Within r2SCAN meta-GGA, antimony substituting for aluminum in B8 AlP (substituted fraction x = 1/18) is found to have an a of 3.602 Å, a c lattice constant of 5.808 Å, a mean dopant–neighbour distance over the 6 closest atoms of 2.632 Å and a relative variation of the volume per atom of 2.393 %.
As substituting for Sb in LaSn2Sb [P4/mmm] (1 in 8) was studied in HSE06 hybrid DFT, where its near-Fermi-level density of states (DOS, window half-width ≈ 0.4 eV) equals 0.492 states/eV per atom.
Within HSE06 hybrid DFT, boron substituting for gallium in InGaO3 II (substituted fraction x = 1/6) (remark: doubtful: it includes the strain energy of another functional's geometry) is found to have a substitutional energy of 1.24 eV.
Zr2Nb [P4/nmm] was studied in HSE06 hybrid DFT, where its near-Fermi-level density of states (DOS, window half-width ≈ 0.2 eV) equals 1.183 states/eV per atom.
A neutral ruthenium vacancy in Br1 Cl2 Ru1 [No. 9] (32-atom supercell) was studied in HSE06+D3(BJ), where its near-Fermi-level density of states (DOS, window half-width ≈ 0.4 eV) equals 0.470 states/eV per atom.
Within rVV10, Br1 O1 Ti1 [No. 59] is found to have a near-Fermi-level density of states (DOS, window half-width ≈ 0.4 eV) of 0.598 states/eV per atom.
The (1 1 0) surface plane of Sc1 Zn4 Zr5 [No. 123] (9.2 Å thin film) was studied in DFT (PBEsol), where its γ_surf equals 1.69 J m⁻².
Within PBEsol+D3(BJ), sulfur substituting for tellurium in h-GaTe (substituted fraction x = 1/16) (remark: doubtful: it includes the strain energy of another functional's geometry) is found to have a substitutional energy of -0.67 eV.
Within PET-MAD-S 1.6 (machine-learned potential), molybdenum substituting for osmium in B3 Os2 [No. 194] (substituted fraction x = 1/16) is found to have a substitutional energy of -0.44 eV.
Ag1 Cr2 Cu1 Se8 Sn2 [No. 44] was studied in DFT-LDA (remark: doubtful: it includes the strain energy of another functional's geometry), where its energy of mixing ΔE_mix (reference states: CuCrSnSe4 and AgCrSnSe4, both in space group Imma) equals 5.966 meV per atom.
Within PET-OMat-S (machine-learned potential), Al1 Cu2 In1 Se4 [No. 121] is found to have a bulk modulus of 59 GPa.
Mg8Au2Cu4AlGa [P2/m] was studied in PET-OMat-S (machine-learned potential), where its G_VRH equals 22.06 GPa, its isotropic Young's modulus in the Voigt–Reuss–Hill (VRH) scheme equals 59.51 GPa, its maximum phonon frequency at Γ (simulation cell) equals 297.4 cm⁻¹, its νH equals 0.349, its longitudinal sound velocity vl (polycrystalline) equals 4.070 km s⁻¹ and its polycrystalline transverse sound velocity equals 1.960 km s⁻¹.
Within OFR2, bismuth substituting for selenium (4-fold site) in B1 Cu1 Se2 [No. 12] (substituted fraction x = 1/16) is found to have a near-Fermi-level density of states (DOS, window half-width ≈ 0.4 eV) of 0.290 states/eV per atom.
Within HSE06 hybrid DFT, Be1 Cu1 Ga1 Se4 Zn1 [No. 82] is found to have an electron effective mass of 0.16 m0.
The (0001) surface plane of Ge1 Si1 [No. 187] (H-terminated 6.4 Å slab) was studied in GLLB-SC, where its computed lowest direct bandgap equals 1.918 eV.
Within DFT (PBEsol), the (11-20) surface plane of Al2 Ga2 N1 P3 [No. 160] (7.3 Å thin film) is found to have a γ_surf of 0.60 J m⁻².